ZnPb3Te4 (zinc lead telluride) (R3m, rhombohedral) / LDA / hole effective mass (harmonic mean over directions): 0.429 m0
As4O7 (P-1, triclinic) / LDA / hole effective mass (harmonic mean over directions): 1.312 m0
Sn2Cs2Br3Cl2I (Amm2, orthorhombic) / EV93 / hole effective mass (harmonic mean over directions): 0.152 m0
Ca4TeO3 (Pm-3m, cubic) / LDA / hole effective mass (harmonic mean over directions): 0.410 m0 / isotropic shear modulus μ (Hill approximation): 51.27 GPa / modulus of elasticity (Hill average): 125.3 GPa / highest Γ-point phonon frequency of the simulation cell: 434.0 cm^-1 / Poisson's ratio (Hill): 0.222 / longitudinal acoustic velocity (polycrystalline average): 6.166 km s⁻¹
Na2Rb2SeTe (P4mm, tetragonal) / PBEsol (remark: doubtful) / hole effective mass (harmonic mean over directions): 1.024 m0
Al3PAs2 (I-4m2, tetragonal) / PBEsol / hole effective mass (harmonic mean over directions): 0.268 m0 / isotropic shear modulus μ (Hill approximation): 41.45 GPa / modulus of elasticity (Hill average): 105.4 GPa / stiffness matrix element C11: 141.0 GPa / stiffness matrix element C12: 32.37 GPa
PbSn3Te4 (Cmmm) / HSE06 (remark: doubtful) / hole effective mass (harmonic mean over directions): 0.041 m0 [lab value: Pb0.25Sn0.75Te (alloy): hole mass = 0.316 m_e (6.5e+20 carriers per cm³, 77 K, electric susceptibility mass, p-type, infrared reflectivity)]
Hg2CdS2Se (C2, monoclinic) / LDA / hole effective mass (harmonic mean over directions): 0.764 m0
SnMg2GeO6 (C2/m, monoclinic) / r2SCAN (remark: doubtful) / hole effective mass (harmonic mean over directions): 1.966 m0
KRb3Br4F4 (Amm2, orthorhombic) / optB88-vdW / hole effective mass (harmonic mean over directions): 1.968 m0 / mixing energy relative to KBrF and RbBrF in the I4/mmm structure: 4.095 meV atom⁻¹
NbInTlKTe4 (I222, orthorhombic) / TASK (remark: doubtful) / hole effective mass (harmonic mean over directions): 0.515 m0
Cu2ThBr6 (copper thorium bromide) (P-31m, trigonal) / SCAN (remark: doubtful) / hole effective mass (harmonic mean over directions): 1.966 m0
Mg3Zn3S2TeSe3 (Cm) / r2SCAN (remark: doubtful) / hole effective mass (harmonic mean over directions): 0.583 m0
K2PdS2 (potassium palladium sulfide) (Cmc2_1, orthorhombic) / BLYP (remark: doubtful) / hole effective mass (harmonic mean over directions): 1.634 m0
Na5PS (P4/mmm) / BEEF-vdW (remark: doubtful) / hole effective mass (harmonic mean over directions): 0.763 m0
NaSnAs (P3m1) / TASK / hole effective mass (harmonic mean over directions): 0.485 m0
SbInSe3 (R3c, rhombohedral) / PBEsol / hole effective mass (harmonic mean over directions): 0.544 m0 / isotropic shear modulus μ (Hill approximation): 7.12 GPa / modulus of elasticity (Hill average): 20.22 GPa / stiffness matrix element C11: 58.69 GPa / stiffness matrix element C12: 44.18 GPa
CdAgGaSe2S (P1) / r2SCAN (remark: doubtful) / hole effective mass (harmonic mean over directions): 0.887 m0
zirconium orthogermanate (I4_1md, tetragonal) / r2SCAN+rVV10 / hole effective mass (harmonic mean over directions): 1.738 m0
In4AlP5 (I-4m2) / PBEsol / hole effective mass (harmonic mean over directions): 0.175 m0 / isotropic shear modulus μ (Hill approximation): 34.39 GPa / modulus of elasticity (Hill average): 88.77 GPa / stiffness matrix element C11: 124.6 GPa / stiffness matrix element C12: 32.80 GPa
Sn3P4 (tin phosphide) (P-43m, cubic) / LDA / hole effective mass (harmonic mean over directions): 0.401 m0
Sc2MnNbO7 (scandium manganese niobium oxide) (Cm, monoclinic) / HISS (remark: doubtful) / hole effective mass (harmonic mean over directions): 4.017 m0
Ba2SnS3 (barium tin sulfide) (P-3m1, trigonal) / LDA / hole effective mass (harmonic mean over directions): 1.462 m0 / isotropic shear modulus μ (Hill approximation): 26.98 GPa / modulus of elasticity (Hill average): 69.55 GPa / stiffness matrix element C11: 87.77 GPa / stiffness matrix element C12: 30.84 GPa
In2Ga2AlP5 (indium gallium aluminum phosphide) (Imm2, orthorhombic) / PBEsol / hole effective mass (harmonic mean over directions): 0.393 m0 / isotropic shear modulus μ (Hill approximation): 41.75 GPa / modulus of elasticity (Hill average): 106.0 GPa / Poisson's ratio (Hill): 0.270 / theoretical Vickers hardness (Hv, empirical model): 6.304 GPa